Calculated properties

Na3Cd5 (space group I-4m2), (001) surface; r2SCAN+rVV10; surface energy 0.6 J m⁻²
Sc2GeO5 (space group C2/c), (11-1) surface; r2SCAN+rVV10; surface energy 1.3 J m⁻²
Rb2PtAs2 (space group Cmcm), (130)-oriented surface; r2SCAN+rVV10 (remark: may be polar); surface energy 0.5 J m⁻²
InGa2Te3 (space group C2/m), (20-1)-oriented surface; r²SCAN; surface energy 0.0 J m⁻²
HfZr2N4 (space group Pnma), (100)-oriented surface; r²SCAN; surface energy 1.7 J m⁻²
PdCu4 (space group Cmmm), (010) surface; r²SCAN; surface energy 1.7 J m⁻²
Ba3SiO5 (space group I4/mcm), (112)-oriented surface; r²SCAN (remark: may be polar); surface energy 1.5 J m⁻²
Nb2CP (space group P6_3/mmc), (20-21)-oriented surface; r²SCAN; surface energy 2.1 J m⁻²
G-phase Sc6Ni16Ge7, (100)-oriented surface; r²SCAN; surface energy 1.9 J m⁻²
AgCu2NbSe4 (space group P-42m), (100)-oriented surface; r²SCAN; surface energy 0.4 J m⁻²
rhombohedral PrAlO3, (01-18)-oriented surface; r²SCAN; surface energy 1.7 J m⁻²
Fe4AlSi3 (space group P4/mmm), (101) surface, no spin; r²SCAN; surface energy 2.9 J m⁻²
MnSi2O6 (space group P4_2/mnm), (110)-oriented surface; r2SCAN+U; surface energy 1.2 J m⁻²
TcFe6Si (space group Cmmm), (021)-oriented surface; r²SCAN; surface energy 2.3 J m⁻²
SnIrSe (space group P2_1/c), (010)-oriented surface; r²SCAN; surface energy 1.2 J m⁻²
Nb3In (space group Pm-3n), (110) surface; r²SCAN; surface energy 2.1 J m⁻²